The (F$_\text{i}$–Be$_\text{Ga}$) defect complex in GaN (charge 0, atom: Be with 1 F at 1.62 Å and 3 N at 1.72 to 1.79 Å, part of the defect) was studied in r2SCAN ΔSCF (remark: such values missed their lab check, which had only other elements; functionals differ on Be's initial-state shifts), where its Be 1s BE shift due to initial-state effects, relative to the Be-on-Ga defect at q = -1 equals 0.61 eV and its Be 1s XPS shift due to final-state effects (referenced to beryllium substituting for gallium in the -1 charge state) equals 0.22 eV.